zircon-type ZrSiO4, point defect W(i)
functional: G0W0@r2SCAN + r2SCAN relaxation energies
remark: a lower state may be missing; spin-orbit coupling matters here, and is left out; less sure for a partly filled d or f shell; a charge may not be stable; the host's gap may be too narrow; not converged with the cell's size; not checked against measurements
(0/−) defect level above the top of the valence band: 5.74 eV
(−/2−) defect level above the top of the valence band: 5.66 eV

anatase (TiO2), point defect B(O)
functional: r2SCAN with HSE06 band edges + a hydrogenic model with r2SCAN's band mass
remark: the host's gap is unsure
(4+/3+) defect level above the top of the valence band: 3.56 eV
(4+/3+) defect level below the bottom of the conduction band: 0.07 eV
(3+/2+) defect level above the top of the valence band: 3.59 eV
(3+/2+) defect level below the bottom of the conduction band: 0.04 eV
(2+/+) defect level above the top of the valence band: 3.62 eV
(2+/+) defect level below the bottom of the conduction band: 0.02 eV